crystal; space group; system; functional; formation energy [eV]
ordered Ta₀.₄Nb₀.₆N; P-6m2; neutral nitrogen-site vacancy (site 1 of 3), supercell size: 40 atoms, reference: pure elements; PET-OMAD-S (machine-learned potential); 4.0